| crystal | symmetry | system | method | remark | result |
|---|---|---|---|---|---|
| amorphous SiO₂ with 4.1 OH/nm² | - | band of the antisymmetric Si-O stretch of O bonded to two Si (mixed with the rock of CH3 bonded to N; one mode per cell) at the reacting site after the step O-H* + SiMe3(NMe2) → O-SiMe2(NMe2)* + CH4, lateral cell size 1.5 nm² | r2SCAN+rVV10 | one small patch, and a learned potential made the glass; noisy force constants; the product may have lower forms | assigned motion's contribution to the vibrational band 72 % |
| Ge3≡Ge• dangling bond near the Al₂O₃/Ge(001) interface | - | 0.7 Å into the Ge from interface 1, the upper (001) face of Ge against Al2O3, total charge 0, reaction: Ge-H + H′2 → Ge-H′ + HH′ | HSE06 | one path at one site in one model; an end point may not be fully relaxed; more than one step, with one saddle converged; the path dips below its start; HSE06 and r2SCAN have different tops; not checked against measurements | forward activation energy 0.24 eV |
| cuprite (dicopper oxide) | - | sodium–zinc complex (Na_Cu–Zn_Cu), lowest-energy configuration for each charge state | HSE06 | the supercell may bias an open shell's anisotropy; it may have changed its form; not checked against measurements | (0/-1) charge transition level above the VBM at -1.5% hydrostatic volume change 1.820 eV |
| bare NiSi(010), in the setting Pnma, whose b is the shortest axis | - | adsorbed MgCp2 (with a ligand detached from its metal), coverage 0.89 per nm² | r2SCAN on r2SCAN+rVV10 geometries | the thin slab distorts; the surface is metastable, as it has a lower form; partly dissociated, with a bond stretched by over 18%; at best metastable, as a reacted form is lower | work function (WF) of the surface with the adsorbed species 4.18 eV |
| AlEt3 adsorbed on hydroxylated bixbyite Y2O3(111), with 3.1 bridging OH per nm² | - | not dissociated, surface concentration 0.52E14 cm-2 | r2SCAN+rVV10 | not checked against measurements; counts from the monomer, though the vapour can be largely dimers | adsorbate binding energy Eb (more negative = stronger binding) -2.91 eV |
| chlorine substituting for oxygen in amorphous indium gallium oxide with In:Ga = 1:2 | - | at an O site originally bonded to Ga at 1.79 Å, Ga at 1.83 Å | HSE06 (relaxed in HSE06) | a learned potential made the glass; not checked against measurements; one site in one model | Fermi level, counted upwards from the conduction band minimum, at which the ion takes two electrons and parts into a neutral O vacancy and a distant ion (charge +1) -0.22 eV |
| a rearranged form of fluorinated α-Al2O3(1-102), with terminal F and bridging F, after replacing 3.3 O per nm² by 2 F each | - | 1.22 nm² cell | RPBE//r2SCAN+rVV10 | a rebuilt layer, which a real surface needn't reach | modification-induced vacuum level shift, measured against the potential deep inside the slab 0.47 eV |
| diamond(100)-(2×1), with one H on each dimer atom | - | etch step (*C)2(*CH)CH + H2O(g) → (*C)2CH(OH) + *CH2 (H2O breaking the C-C dimer bond), 1.01 nm² cell | transition-state theory on RPBE//r2SCAN+rVV10 | r2SCAN+rVV10 missed its lab check on barriers; the saddle may be that of another motion | log10 of the rate of passage through the TS in s⁻¹ per free site from the gas-phase reactant at 1 Torr and 25 °C -57.1; log10 of the rate of passage through the TS in s⁻¹ per free site from the gas-phase reactant at 1 Torr and 250 °C -30.8; log10 of the rate of passage through the TS in s⁻¹ per free site from the gas-phase reactant at 1 Torr and 600 °C -16.6 |
| amorphous In-Ga mixed oxide with a molar In-to-Ga ratio of 3:1 | - | Ga atom (bonded to 5 O; to 6 O without the defect; 2.10 Å from the defect) at an O vacancy (charge 0; the missing O was bonded to 3 In and 1 Ga; nearest metals In at 1.8 Å, In at 2.0 Å, Ga at 2.1 Å, In at 2.7 Å and Ga at 3.7 Å) | r2SCAN | not checked against measurements; a learned potential made the glass; it may ionize in a larger cell; with the core hole its sign may differ | initial-state contribution to the Ga 1s binding energy shift from the average over Ga atoms in the defect-free film 0.21 eV; Ga 1s binding energy shift in the initial-state approximation, relative to the same atom without the defect 0.29 eV |
| monoclinic ZrO2 | P21/c | Ni on Zr's site, net spin 2 μB at charge 0 and 1 μB at charge -1 | HISS + one-dimensional multiphonon theory with HSE06 coupling | the same atoms are lower as another defect; a lower electronic state was found; the host also self-traps holes; from an extrapolated curve; near or past the s-wave limit, so it only shows fast capture; such values missed their lab check badly, and real capture can be far faster | direct multiphonon hole capture cross-section at 300 K, charge state -1 3.4e-13 cm² |
| GaN (gallium(III) nitride) | - | magnesium–beryllium complex (Mg_Ga–Beᵢ), charge +1, Cs symmetry, local vibrational mode: the highest of 8 | r2SCAN | - | KE(defect Be)/KE(mode) 0.65; fraction of the mode's kinetic energy on one N atom 1.66 Å from the defect Be atom 0.12; fraction of the mode's kinetic energy on one N atom 1.67 Å from the defect Be atom 0.11; angle between the c axis and the displacement of the defect Be atom 90 ° |
| amorphous InGaZnO4 of low density (5.24 g/cm³) | - | Ga atom (neighbours O at 1.79, 1.82 and 1.85 Å; H at 1.84 Å; nearest metal Ga at 3.29 Å; 1.83 Å from the defect) at an O vacancy holding one H (charge 0; as H on metal; the missing O was bonded to 2 Ga and 1 Zn; nearest metals Ga at 1.8 Å, Ga at 1.8 Å, In at 3.0 Å, Zn at 3.1 Å and Zn at 4.0 Å) | r2SCAN | a learned potential made the glass; this form is never the stable one in HSE06 | atomic s spin population ρs in the PAW sphere 0.000 electrons; l = 1 projected spin population in the atom's PAW augmentation sphere 0.006 electrons; d-orbital spin population in the atom's PAW sphere 0.000 electrons |
| surface dissociation step H₂(ad) → 2 H(ad) on iridium(211) with a pre-existing hydrogen coverage of 9.1 atoms per nm² | - | simulation cell of 1.09 nm² in the surface plane | rev-vdW-DF2 | this method missed its lab check on clean surfaces' barriers; a stray imaginary mode, so a lower structure may lie near; the saddle is mainly another motion than the bond's breaking | ETS − EIS, with the adsorbed reactant as initial state 0.11 eV; activation barrier for the back reaction starting from separately adsorbed products 0.93 eV; apparent activation energy relative to the gas-phase reactant 0.05 eV |
| β-Ga2O3 | C2/m | Ca on Ga's site next to Hf on Ga's site, charge +1, spin 1/2, on the Ga site with 6 O at a mean 2.00 Å and the Ga site with 6 O at a mean 2.00 Å, about C1 symmetry, nucleus: Hf with 6 O at 1.96 to 2.16 Å, part of the defect, 5.16 Å from the atom with the most spin | r2SCAN on HSE06 geometries | - | integrated spin magnetization in the atom's Voronoi volume 0.000 electrons |
| H interstitial near the Si(111) interface with SiO₂ | - | 9.0 Å into Si, measured from interface 2, 2 Si bonds (q = +1), 1 Si bonds (q = -1) | r2SCAN | one site in one model; the same calculation in HSE06 missed its lab check | (+1/-1) charge transition level above the Si VBM 0.59 eV |
| aqueous-phase silicon–nitrogen bond cleavage by H₃PO₄ in hydrogen-rich nitride or polysilazane modeled as the SiH₃–NHSiH₃ cluster | - | 1 M etchant, 3 more waters treated explicitly, associative channel | r2SCAN-D4/SMD//B3LYP-D4 | this method missed its lab check; the change with temperature is unreliable; rough, as its top isn't a saddle; ωB97M-V's Si-N barriers are far below those from measured etch rates | log10 of the per-bond transition state theory rate in s⁻¹ at 80 °C in 1 M etchant 3.4; log10 of the per-bond transition state theory rate in s⁻¹ at 160 °C in 1 M etchant 3.3 |